Computed values

Q: What does DFT (r2SCAN) give for cubic RuBe3 intermetallic (Fm-3m)?
A: The bulk modulus K is 179 GPa.